[r²SCAN+U] Ca2Ta2VO8 (C2/c): sizes of spin moments (with spin-orbit coupling, V) = 2.22 μB
[DFT (r2SCAN)] Ir₂FeAl (P4/mmm, #123): sizes of spin moments (with spin-orbit coupling, Ir) = 0.52 μB, sizes of spin moments (with spin-orbit coupling, Fe) = 3.40 μB, net spin moment (with spin-orbit coupling) = 4.40 μB per formula unit
[r²SCAN+rVV10] KAmGeS4 (P21): sizes of spin moments (with spin-orbit coupling, Am) = 5.68 μB, net spin moment (with spin-orbit coupling) = 5.85 μB per formula unit
[DFT (r2SCAN)] Li₈AmO₆ (R-3, #148): sizes of spin moments (with spin-orbit coupling, Am) = 4.45 μB, net spin moment (with spin-orbit coupling) = 4.86 μB per formula unit
[DFT (r2SCAN)] TiCoPtIn (F-43m, #216): sizes of spin moments (with spin-orbit coupling, Co) = 1.76 μB, sizes of spin moments (with spin-orbit coupling, Pt) = 0.16 μB, net spin moment (with spin-orbit coupling) = 1.97 μB per formula unit
[DFT (r2SCAN)] PuS₂O₉ (P-1, #2): sizes of spin moments (with spin-orbit coupling, Pu) = 1.47 μB
[r²SCAN+U] Cs₂TlCrF₆ (Fm-3m, #225): sizes of spin moments (with spin-orbit coupling, Cr) = 2.42 μB
[r²SCAN+rVV10] Rb2Np2Se5 (Cmce): sizes of spin moments (with spin-orbit coupling, Np) = 2.94 μB, sizes of spin moments (with spin-orbit coupling, Se) = 0.10 μB, net spin moment (with spin-orbit coupling) = 5.77 μB per formula unit
[r²SCAN+rVV10] CsCdPuS₃ (Cmcm, #63): sizes of spin moments (with spin-orbit coupling, Pu) = 4.60 μB, net spin moment (with spin-orbit coupling) = 4.86 μB per formula unit
[DFT (r2SCAN)] Pu₂ON (R-3m, #166): sizes of spin moments (with spin-orbit coupling, Pu) = 4.23 μB, sizes of spin moments (with spin-orbit coupling, N) = 0.21 μB
[DFT (r2SCAN)] Rb3Pa2UN6 (C2/m): sizes of spin moments (with spin-orbit coupling, U) = 0.83 μB, net spin moment (with spin-orbit coupling) = 0.92 μB per formula unit
[r²SCAN+U] CsKNpCl₆ (P-31c, #163): sizes of spin moments (with spin-orbit coupling, Np) = 2.73 μB, net spin moment (with spin-orbit coupling) = 2.87 μB per formula unit
[DFT (r2SCAN)] HfTi₃Fe₂ (P4/mmm, #123): sizes of spin moments (with spin-orbit coupling, Fe) = 1.54 μB, net spin moment (with spin-orbit coupling) = 0.32 μB per formula unit
[r²SCAN+rVV10] Rb₄Y₃PuTe₈ (R-3m, #166): sizes of spin moments (with spin-orbit coupling, Pu) = 4.78 μB
[r²SCAN+rVV10] Na₃AmI₆ (C2, #5): sizes of spin moments (with spin-orbit coupling, Am) = 5.85 μB
[r²SCAN+U] CuCm₂(SO₄)₂(TeO₃)₂ (P-1, #2): sizes of spin moments (with spin-orbit coupling, Cu) = 0.72 μB, sizes of spin moments (with spin-orbit coupling, Cm) = 6.27 μB
[DFT (r2SCAN)] Sc₆Sn₂B (Fm-3m, #225): sizes of spin moments (with spin-orbit coupling, Sc) = 0.18 μB, net spin moment (with spin-orbit coupling) = 2.20 μB per formula unit
[DFT (r2SCAN)] Eu₃ReO₆ (P2₁/c, #14): sizes of spin moments (with spin-orbit coupling, Re) = 1.06 μB, net spin moment (with spin-orbit coupling) = 21.87 μB per formula unit
[DFT (r2SCAN)] Mg₃MnAu₆ (P2₁/m, #11): sizes of spin moments (with spin-orbit coupling, Mn) = 4.19 μB
[r²SCAN+rVV10] TlPb2PuCl8 (Pmmm): sizes of spin moments (with spin-orbit coupling, Pu) = 4.61 μB, net spin moment (with spin-orbit coupling) = 4.85 μB per formula unit
[DFT (r2SCAN)] WFeRhIr (I-4m2): sizes of spin moments (with spin-orbit coupling, W) = 0.21 μB, sizes of spin moments (with spin-orbit coupling, Fe) = 2.91 μB, net spin moment (with spin-orbit coupling) = 2.79 μB per formula unit
[DFT (r2SCAN)] TlNi2Se2 (I4/mmm): sizes of spin moments (with spin-orbit coupling, Ni) = 0.78 μB
[DFT (r2SCAN)] Li₃Y₂PuS₆ (C2/m, #12): sizes of spin moments (with spin-orbit coupling, Pu) = 4.53 μB, net spin moment (with spin-orbit coupling) = 4.86 μB per formula unit
[r²SCAN+U+rVV10] BiCrCl6 (C2): sizes of spin moments (with spin-orbit coupling, Cr) = 2.73 μB
[r²SCAN+U] TlTiF₄ (C2/c, #15): sizes of spin moments (with spin-orbit coupling, Ti) = 0.70 μB
[r²SCAN+U] K₂TlNi₃F₁₂ (R-3m, #166): sizes of spin moments (with spin-orbit coupling, Ni) = 1.53 μB, net spin moment (with spin-orbit coupling) = 5.00 μB per formula unit
[r²SCAN+rVV10] CsScUSe₅ (Cmcm, #63): sizes of spin moments (with spin-orbit coupling, U) = 1.83 μB
[DFT (r2SCAN)] MnNiPtAl (I-4m2, #119): sizes of spin moments (with spin-orbit coupling, Mn) = 3.79 μB, sizes of spin moments (with spin-orbit coupling, Ni) = 0.63 μB, sizes of spin moments (with spin-orbit coupling, Pt) = 0.24 μB, net spin moment (with spin-orbit coupling) = 4.59 μB per formula unit
[r²SCAN+rVV10] Tl₂PuBr₂Cl₄ (C2/m, #12): sizes of spin moments (with spin-orbit coupling, Pu) = 3.68 μB, net spin moment (with spin-orbit coupling) = 3.86 μB per formula unit
[DFT (r2SCAN)] Pd₄PtAu₃ (I4/mmm, #139): sizes of spin moments (with spin-orbit coupling, Pd) = 0.08 μB, sizes of spin moments (with spin-orbit coupling, Pt) = 0.15 μB, net spin moment (with spin-orbit coupling) = 0.46 μB per formula unit
[r²SCAN+rVV10] Ag₃NpCl₈ (R-3m, #166): sizes of spin moments (with spin-orbit coupling, Np) = 2.67 μB
[DFT (r2SCAN)] AgAuHF₆ (P1, #1): sizes of spin moments (with spin-orbit coupling, Ag) = 0.54 μB